[r²SCAN ΔSCF on r²SCAN+rVV10 geometries] α-Al₂O₃ (0001) (hydroxylated, bridging OH: 15.3 nm⁻²), O atom (bonded to W) of intact adsorbed WOF4, adsorbed at a surface density of 0.73 × 10¹⁴ per cm² (remark: not checked against measurements; less sure, as electrons probably drifted into a level that the hole pulls down): chemical shift ΔE_b of the oxygen 1s binding energy relative to oxygen bonded to tungsten in WOF₄ vapour = -2.97 eV, screening term in ΔE_B(O 1s) relative to W-bound O in WOF₄(g) = -1.39 eV
[HSE] alpha-quartz SiO₂, Sn on the Si site adjacent to C on the Si site, charge +1, spin 1/2, about C1 symmetry, nucleus: Sn with 4 O at 1.88 to 1.99 Å, part of the defect, 3.41 Å from the atom with the most spin (remark: the isotropic part lacks core polarization): ¹¹⁹Sn isotropic hyperfine parameter = -1.50 MHz, A_dip(¹¹⁹Sn) (A∥ = A_iso + 2A_dip) = -0.66 MHz
[transition-state theory with Eckart tunneling on CCSD(T)//ωB97X-D3(BJ)] gas-phase reaction SiH₂Cl₂ + CH₃CH(CH₃)OH → SiHCl₂OCH(CH₃)₂ + H₂ (remark: the same calculation in ωB97M-V missed its lab check on rates): log10 rate constant (cm3 molecule-1 s-1, 100 °C, high-P limit) = -30.6, log10 rate constant (cm3 molecule-1 s-1, 200 °C, high-P limit) = -27.5, log10 rate constant (cm3 molecule-1 s-1, 300 °C, high-P limit) = -25.4, log10 rate constant (cm3 molecule-1 s-1, 400 °C, high-P limit) = -23.9
[DD-PBE0 on r²SCAN geometries] interstitially incorporated K in amorphous Si₂N₂O, q = +1, E_F = E_g/2 above the VBM, average of the lowest-energy sites of all cells (remark: not checked against measurements; a learned potential made the glass; the guest binds to a flaw of the glass in some cells; the glass settled further in some cells): insertion energy relative to an isolated K atom = -2.20 eV
[RPBE//rev-vdW-DF2] cyclo[CH(CH2CH3)CH2CH2CH2CH2] adsorbed on Si-terminated IrSi(011) (axes b < a < c) (remark: the same calculation in rev-vdW-DF2 missed its lab check): adsorption energy E_ads (negative = bound) = 0.38 eV, E_f (vs. CH₄(g), H₂(g)) = 6.05 eV
[rev-vdW-DF2] cyclo[CH(SiI₂)CHCHCHCH]* → Cp(ads) + SiI₂* on the Co/Si-terminated (100) surface of CoSi (remark: not checked against measurements; a bond is so stretched that an adsorbate may be little more than its pieces): Δ_rE for separately adsorbed species = 0.10 eV
[HSE06-D3(BJ)//r²SCAN+rVV10] (0001) surface of β-Si₃N₄ covered by 6.0 NH₂ and 6.0 NH per nm², reaction N-H* + Si2Cl6 → N-SiCl3* + SiHCl3 (first ligand exchange; SiCl3 = trichlorosilyl), 1.50 nm² surface cell (remark: r2SCAN+rVV10 missed its lab check on barriers; a higher saddle may lie on the way; other bonds change too): activation barrier relative to the adsorbed state = 1.29 eV, overall energy barrier including desorption (largest rise from any state to a later one) = 1.29 eV
[r²SCAN] amorphous InGaZnO_x (In/Ga/Zn molar ratio 2/3/1), nearest metal to an H on metal at an O vacancy holding one H (charge +1) (remark: such values missed their lab check; a learned potential made the glass; some sites include a lasting rearrangement of the glass): average magnitude of C_Q(⁷¹Ga) over 6 such Ga sites = 19.1 MHz, lower end of the range of unsigned ⁷¹Ga quadrupole couplings C_Q at 6 such gallium sites = 13.8 MHz, magnitude of the strongest ⁷¹Ga NMR quadrupolar coupling C_Q among 6 such Ga sites = 27.9 MHz, ⁷¹Ga NMR C_Q magnitude spread (1σ, 6 sites where that atom is Ga) = 5.6 MHz
[r²SCAN-D4//ωB97X-D3(BJ)] gas-phase ligand exchange WH2Cp2 + AlCl3 → WHCp2Cl + AlHCl2 (remark: not checked against measurements): ΔH_r(T = 298 K) = 82.3 kJ/mol
[transition-state theory on rev-vdW-DF2//r²SCAN+rVV10] clean ruthenium (0001) surface, reaction ZnEt* → Zn* + Et* (further dissociation; following ZnEt2 → ZnEt* + Et*; the grafted Zn is bonded to three Ru of the surface), 1.01 nm² surface cell (remark: not checked against measurements): log10 of k in 1/s for the activated step at a temperature of 100 °C = 6.5, log10 of k in 1/s for the activated step at a temperature of 200 °C = 7.7, log10 of k in 1/s for the activated step at a temperature of 300 °C = 8.5, log10 of k in 1/s for the activated step at a temperature of 400 °C = 9.0
[rev-vdW-DF2] Al(N(CH₃)₂)2Br on Al-terminated Al₃Ti(110) (remark: this method missed its lab check): adsorption energy E_ads (negative = bound) = -2.87 eV, formation energy (reference states: Al(s), HBr(g), CH₄(g), NH₃(g), H₂(g)) = -0.67 eV
[ωB97M-V//ωB97X-D3(BJ)] gaseous Ru(OH)4, name: tetrahydroxoruthenium (remark: not checked against measurements): VIE = 9.34 eV, adiabatic ionization energy = 8.83 eV, EA (vertical) = 0.47 eV, EA_adiab = 2.57 eV, anion VDE = 3.27 eV
[HSE06 on r²SCAN geometries] amorphous InGaZnO_x (In/Ga/Zn molar ratio 2/2/1), Ga atom (neighbours O at 1.86, 1.88 and 1.90 Å; H at 1.58 Å; nearest metal Zn at 3.08 Å; 1.58 Å from the defect) at interstitial H (charge -1; as H on metal; nearest metals Ga at 1.6 Å, In at 2.5 Å, Zn at 3.3 Å, Zn at 3.3 Å and In at 3.3 Å) (remark: such values missed their lab check; a learned potential made the glass; usually not the lowest form at this charge): quadrupole interaction constant C_Q of the ⁷¹Ga nucleus = -15.6 MHz, quadrupolar asymmetry parameter η_Q = 0.38
[RPBE] the bcc Mo(110) / 9 atomic planes of O-terminated monoclinic MoO2(010) / hcp Ru(0001) junction, listed from the bottom up, matched at 23:6:27 surface cells, strained by up to 4%, each crystal's close-packed rows turned from the last one's by 5° then 24° (remark: the same calculation in r2SCAN missed its lab check; an idealized interface; a layer is distorted or partly rebuilt; a lower structure may exist): work of adhesion W_ad between the bottom Mo layer and the MoO₂ = 1.74 J m-2, W_adh (MoO₂/upper Ru) = 0.69 J m-2
[PBE0-D3(BJ)/SMD//B3LYP-D4 with 12 explicit outer waters] the aqueous equilibrium [Ni(H2O)6]²⁺ + NO2⁻ ⇌ [Ni(NO2)(H2O)4]⁺ + 2 H2O, ligand, in any protonation state: nitrite (remark: the same calculation in ωB97M-V/SMD missed its lab check; the method's mean absolute error on like measurements is 2.2 log units): lg K for complex formation at 25 °C = 3.6
[rev-vdW-DF2] reaction Al(CH2CHCH2)(N(CH3)2)2* → Al(CH2CHCH2)(N(CH3)2)* + N(CH3)2* on Al/Ir-terminated IrAl(110): length of the breaking Al-N bond in the transition state = 3.62 Å, imaginary frequency of the transition state (magnitude, rigid slab) = 52 cm-1, net adsorbate charge at the transition state from Bader analysis = -0.29 e, change in forward activation energy on including zero-point energy = -0.07 eV
[RPBE on r²SCAN+rVV10 geometries] one Mg atom on a perfect, vacancy-free 1T-SnS₂ ML sheet (freestanding) (remark: not checked against measurements; may not be converged): permeation barrier across the sheet, referenced to the landing site = 2.67 eV
[optB88-vdW on rev-vdW-DF2 geometries] bare Cu(111), ordered monolayer of the carboxylic acid C12H22O2 (R-COOH → RCOO* + ½ H2, R = undec-10-enyl), 5.21 molecules per nm², 2 per cell (remark: this kind of calculation missed its lab check; such changes were mostly too negative; noisy by about 0.05 eV): ΔΦ = -0.56 eV
[LAK on r²SCAN geometries] reduced-density amorphous InGaZnO₄ (ρ = 4.75 g cm⁻³), Zn atom (neighbours O at 1.89, 1.96, 1.96 and 2.07 Å; nearest metal Ga at 2.99 Å; 5.54 Å from the defect) at an O vacancy holding one H (charge 0; as H on metal; the missing O was bonded to 2 In and 1 Zn; nearest metals Zn at 1.7 Å, In at 2.3 Å, In at 2.4 Å, Ga at 3.2 Å and Ga at 3.7 Å) (remark: a learned potential made the glass; this form is never the stable one in HSE06): s-channel spin population in the atom's projector augmented-wave sphere = 0.003 electrons, p-electron spin moment of the atom within its PAW sphere = 0.003 electrons, net spin of d character in the atom's projector augmented-wave sphere = 0.003 electrons
[ωB97M-V//ωB97X-D3(BJ)] production of OH⁻ plus WF₃ by dissociative attachment of a free electron to vapor-phase WF₃(OH) (remark: not checked against measurements; a ground state's spin is unsure): 0 K thermochemical threshold energy = 2.92 eV
[HSE06-D3//r²SCAN+rVV10] SiH2(NHtBu)2 adsorbed on a free monolayer of h-BN, coverage 0.74 per nm², intact (remark: not checked against measurements): adsorption energy (negative if bound) = -0.69 eV
[RPBE//r²SCAN+rVV10] clean Si₀.₂₅Ge₀.₇₅(001)-(2×1), coherently strained to the Si lattice constant (−3.0%), reaction SiH2Cl2(g) → SiHCl2* + H* (dissociative adsorption) at the two atoms of one dimer (bare Si and bare Si), 2.36 nm² surface cell (remark: r2SCAN+rVV10 missed its lab check on barriers; one random arrangement of the alloy): activation barrier relative to the adsorbed state = 0.29 eV, transition state energy with respect to the isolated reactants = 0.45 eV, energy barrier of the reverse step = 1.98 eV, energetic span δE, max(E_j − E_i) with state j after state i = 0.45 eV
[r²SCAN-D4/SMD//B3LYP-D4] Ge-Si bond breaking by HF(aq) in SiGe modeled as a Ge(SiH₃)₂(OH)-SiH₃ cluster, microsolvated by 3 additional H2O, c(etchant) = 1 mol/L, direct path without an adduct (remark: this method missed its lab check; ωB97M-V's barriers for Ge and SiGe are far above those from measured etch rates): Δ‡G at 25 °C (greatest increase from the reactants or any preceding local minimum) = 150.0 kJ/mol, log₁₀(k_TST/s⁻¹) per bond (25 °C, [etchant] = 1 M) = -13.5
[B2GP-PLYP-D3(BJ)//ωB97X-D3(BJ)] gas-phase dissociative ionization e⁻ + SnMe(OMe)3 → Sn(OMe)3 + CH3⁺ + 2 e⁻ (remark: not checked against measurements): 0 K thermochemical threshold energy = 12.58 eV
[RPBE//rev-vdW-DF2] O atom transfer from adsorbed MoOI₄ to the Si-terminated (112) surface of tetragonal MoSi₂, leaving MoI₄* (remark: this method puts whole depositions too far uphill; the surface itself rearranges): Δ_rE for separately adsorbed species = 0.05 eV
[r²SCAN] amorphous InGaZnO_x (In/Ga/Zn molar ratio 4/1/1), In atom (bonded to 6 O at 2.11 to 2.29 Å), defect-free, melt-quenched sample 2 (remark: such values missed their lab check, which had only other elements; a learned potential made the glass): indium-115 quadrupolar coupling C_Q = -122 MHz, quadrupolar asymmetry parameter η_Q = 0.54
[RPBE] Zn located at the Σ5 (001) twist grain boundary of bcc Mo, solute coverage of one atom per 0.99 nm² (remark: only its sign in r2SCAN was checked against measurements): change in Griffith work of interfacial separation per solute atom (Rice-Wang, negative if embrittling), solute kept at the site where cleavage finds it = -1.08 eV
[r²SCAN+rVV10//rev-vdW-DF2] W₄Cl₁₆S₄(s), molecular crystal, space group P21/c, Z = 2 in the primitive cell (remark: the same calculation in rev-vdW-DF2 missed its lab check on differences between like compounds; melting and decomposition are ignored): log10 vapour pressure (Pa) at 0 °C = -0.8, log10 vapour pressure (Pa) at 25 °C = 0.5, log10 vapour pressure (Pa) at 50 °C = 1.6, log10 vapour pressure (Pa) at 100 °C = 3.4, T_sub(P_vap = 1 Torr) = 336 K
[a collision-limit estimate on CCSD(T)//PBE0-D3(BJ)] the gas-phase reaction SnMe3(NEtMe) → SnMe2(NEtMe) + Me (remark: not checked against measurements): common logarithm of an upper bound on the high-pressure-limit rate constant in s⁻¹ at 200 °C = -12.3, common logarithm of an upper bound on the high-pressure-limit rate constant in s⁻¹ at 300 °C = -6.9, common logarithm of an upper bound on the high-pressure-limit rate constant in s⁻¹ at 400 °C = -3.2
[HSE] c-Si, Tc interstitial, charge 0, spin 1/2, about D2d symmetry, nucleus: Si with 4 Si at 2.35 to 2.36 Å, 8.17 Å from the atom with the most spin, mean of 8 alike (remark: sensitive to the k-mesh; the isotropic part lacks core polarization): A_iso(²⁹Si) = -3.09 MHz, anisotropic part b of the silicon-29 hyperfine interaction (where A∥ = a + 2b) = -0.28 MHz
[ωB97M-V//ωB97X-D3(BJ)] gas-phase dissociative ionization e⁻ + Ge(NMe2) → Ge + NMe2⁺ + 2 e⁻ (remark: not checked against measurements; an atom's spin-orbit lowering may be too small; a ground state's spin is unsure; the ion is taken intact, though it has a lower isomer): 0 K thermochemical threshold energy = 11.95 eV
[r²SCAN+rVV10] amorphous Ta₂O₅ surface bearing 4.7 OH groups per nm², reaction Hf(NMe2)4 → HfC8H24N4(H2)* (in which the surface's O-H bond parts, with what it took from the surface in brackets; Hf(NMe2)4 = tetrakis(dimethylamido)hafnium) at a full inhibitor layer of bis(dimethylamino)dimethylsilane (bound by SiMe2(NMe2)2 + H* → SiC4H12N* + C2H7N; 3.1 per nm²), less one molecule per cell,, 1.27 nm² supercell (remark: not checked against measurements; one patch of a glass that a learned potential made; the slab has a lower form): reaction energy from the separated reactants to the adsorbed products = -1.95 eV